Calculated properties

With anisotropic Eliashberg theory in r2SCAN, we obtain for C54 TiGe2 in Fddd an anisotropic Migdal–Eliashberg critical temperature T<sub>c</sub> (r²SCAN, SOC-corrected where applicable) of 0.0 K.
Calculations on Co2MnAl in Fm-3m (double counting: fixed, bands: r2scan, kelvin: 600, wavelength: 5000) with r2SCAN+DMFT at 600 K with a fixed double counting yield an energy gap of the paramagnetic phase in the DMFT optical-response calculation of 0.0 eV, a DMFT reflectance at 5000 nm of 79 %, an α(5000 nm) from DMFT of 20.7 per μm, a conductivity spectral weight from 0 to 0.5 eV in DMFT, normalised to its band-theory value of 41 %, a DMFT solar absorptance of a flat surface of 39 % and a DMFT-calculated visible light transmission (VLT) through a 10 nm metal layer of 18 %.
Calculations on the (031) surface plane of B<sub>3</sub>O<sub>6</sub>Sc in Ibam, no. 72 with r2SCAN yield an E<sub>surf</sub> of 0.75 J/m².
Calculations on YPS in Pnma with r2SCAN+rVV10 yield an E<sub>form</sub> of -1.84 eV/atom.
With r2SCAN+U, we obtain for As<sub>2</sub>BaMn<sub>2</sub>O<sub>9</sub> in C2, no. 5 a modulus of rigidity of 28 GPa and an elastic modulus of 73 GPa.
With r2SCAN, we obtain for PtTeO4 in C2/c an atomic volume of 17.3 Å³/atom.
Calculations on MgMo<sub>3</sub>S<sub>4</sub> in P-1, no. 2 with r2SCAN+rVV10 yield an E<sub>form</sub> of -0.99 eV/atom.
Calculations on LiSr<sub>3</sub>Tl in Cmcm, no. 63 with r2SCAN, with independent particles yield an optical constant k of the film at 248 nm of 1.42 and a thin-film refractive index (n) at λ = 248 nm of 0.81.
Calculations on Ca4RhIn in F-43m with r2SCAN yield an E<sub>form</sub> of -0.38 eV/atom.
With r2SCAN, we obtain for BiS<sub>3</sub>Sc in R3c, no. 161 a largest eigenvalue of κ<sub>lat</sub> (r2SCAN, phonon BTE, T = 300 K) of 2.55 W/mK.
Calculations on NdO<sub>3</sub>V in P2<sub>1</sub>/m, no. 11 with Meep, on r2SCAN+U with the gap of HSE06 yield an extinction ratio of the wire grid at 365 nm of 5.5 dB and a transmission of the wire grid at 365 nm of 77 %.
With r2SCAN, we obtain for Al<sub>2</sub>S<sub>6</sub>Zn<sub>3</sub> in R3, no. 146 a calculated density of 3.22 g/cm³, an energy relative to competing phases of 25 meV/atom and an E<sub>coh</sub> per atom of 3.76 eV/atom.
With r2SCAN, we obtain for Sc<sub>3</sub>Te<sub>4</sub> in I4/mmm, no. 139 a proportion of the positive part of the thermal expansion coefficient α at 300 K cancelled by phonons with Grüneisen parameter γ < 0, from the r2SCAN functional of 0.00 % and an α<sub>V</sub>/3 at 300 K (r2SCAN, full QHA) of 14.4 ppm/K.
Calculations on YSbO4 in P-1 with r2SCAN yield a magnetization M of 0.00 μB/atom.
With r2SCAN, we obtain for Pt<sub>2</sub>Sn in I4/mmm, no. 139 a theoretical energy band gap of 0.00 eV.
Calculations on Cu<sub>6</sub>Fe<sub>2</sub>Ge<sub>3</sub>S<sub>12</sub>Zn in I-4, no. 82 with r2SCAN yield a Λ at κ<sub>cum</sub>/κ<sub>L</sub> = 0.5 (r2SCAN phonon BTE, 300 K) of 140.7 nm and a Γ<sub>4ph</sub>/Γ<sub>total</sub> of heat-carrying phonons at 300 K (r2SCAN, BTE) of 13.0 %.
Calculations on Hf<sub>6</sub>O in R-3, no. 148 with the Boltzmann equation for a metal (r2SCAN, scaled by Ziman's formula, with PBEsol's spin-orbit correction) yield an electron-phonon resistivity at 77 K in the Ziman approximation of 11.55 μΩ·cm.
With r2SCANh, we obtain for Ag<sub>2</sub>BeSiTe<sub>4</sub> in I-42m, no. 121 a magnetization M of 0.00 μB/atom.
Calculations on Zn2PN3 in Cmc21 with HSE06 with spin-orbit coupling, on the junction's k-mesh yield a theoretical band gap of the junction material with spin-orbit coupling of 4.17 eV.
Calculations on the (311) surface plane of Co<sub>7</sub>Ni<sub>2</sub> in Cmcm, no. 63 with r2SCAN yield an E<sub>surf</sub> of 2.55 J/m².
With Boltzmann equation in the hybrid HSE06, we obtain for Al<sub>3</sub>As<sub>2</sub>CuSe<sub>2</sub> in P-4m2, no. 115 (temperature: 300) a direction-averaged lattice thermal conductivity κ<sub>lat</sub> at 300 K from the HSE06 phonon BTE of 9.46 W/mK, a phonon thermal conductivity κ<sub>ph</sub> in the direction where it is lowest, from the Boltzmann equation with HSE06 at 300 K of 5.25 W/mK, a κ<sub>L</sub>,max/κ<sub>L</sub>,min at 300 K (HSE06, BTE) of 2.20, an avg. phonon linewidth/frequency (300 K, BTE, HSE06) of 1.16 % and a coherence fraction κ<sub>C</sub>/κ<sub>L</sub> at 300 K (HSE06, BTE) of 0.86 %.
Calculations on olivine-type AsFeLiO<sub>4</sub> with r2SCAN+U yield a magnetization M of 0.00 μB/atom.
With r2SCAN, we obtain for OsSbTe in P2<sub>1</sub>/c, no. 14 an E<sub>form</sub> of -0.13 eV/atom.
With MPB, on r2SCAN with the gap of HSE06, we obtain for O<sub>15</sub>Ra<sub>5</sub>Ta<sub>4</sub> in P-3m1, no. 164 a min. pitch of two adjacent waveguides operating at 450 nm of 713 nm.
Calculations on tetragonal Ru<sub>2</sub>Si<sub>3</sub> with r2SCAN yield an E<sub>form</sub> of -0.60 eV/atom.
With r2SCAN, we obtain for SrCaSi in Pnma a calculated density of 2.85 g/cm³, an energy relative to competing phases of -19 meV/atom and an E<sub>coh</sub> per atom of 3.40 eV/atom.
With r2SCAN, we obtain for Co<sub>13</sub>Fe<sub>4</sub>Sm<sub>2</sub> in R3m, no. 160 a mean imaginary relative permittivity ε″ due to interband transitions in the 800–2500 nm range of 48.1, an average 700–1350 nm optical absorption per particle volume for a small spherical nanoparticle in water of 4.6 μm² per μm³ and an average 400–700 nm optical absorption per particle volume for a small spherical nanoparticle in water of 12.4 μm² per μm³.
Calculations on Ti3CuAl2N in Fd-3m with r2SCAN yield a phonon-limited resistivity at 300 K along the most conductive direction (r2SCAN, with any spin-orbit correction) of 170.41 μΩ·cm.
With r2SCAN, we obtain for the (111) surface plane of luzonite AsCu<sub>3</sub>S<sub>4</sub> an E<sub>surf</sub> of 0.38 J/m².
Calculations on the (01-11) surface plane of AgGa<sub>2</sub>Sc<sub>3</sub> in P-3m1, no. 164 with r2SCAN yield an electron work function of 3.46 eV.
With r2SCAN+rVV10, we obtain for MgO<sub>4</sub>Zn<sub>3</sub> in Pmn2<sub>1</sub>, no. 31 (temperature: 300) a largest eigenvalue of κ<sub>lat</sub> (r2SCAN, phonon BTE, T = 300 K) of 30.29 W/mK, a κ<sub>L</sub> (avg., isotopically pure, 300 K, r2SCAN-BTE) of 28.76 W/mK, a Γ<sub>4ph</sub>/Γ<sub>total</sub> of heat-carrying phonons at 300 K (r2SCAN, BTE) of 9.0 %, a Λ at κ<sub>cum</sub>/κ<sub>L</sub> = 0.5 (r2SCAN phonon BTE, 300 K) of 122.1 nm, an a-axis lattice thermal conductivity at 300 K (r2SCAN, phonon BTE) of 24.86 W/mK and a BTE-calculated b-direction phonon thermal conductivity κ<sub>ph</sub> at 300 K in r2SCAN of 24.95 W/mK.
With r2SCAN, we obtain for B<sub>6</sub>Ir<sub>9</sub>Y<sub>2</sub> in R-3m, no. 166 a bulk modulus K of 257 GPa.